Si dangling bond with mixed back-bonding (two O, one Si) near SiO2-covered Si(110), 1.4 Å into the amorphous SiO2 from interface 1, total charge 0, reaction: Si• + NH3 → Si-NH2 + H | RPBE (remark: one path at one site in one model; the released atom ends up bonded, not free; an end point may not be fully relaxed; the path dips below its end; not checked against measurements) | reaction energy, ΔE -0.39 eV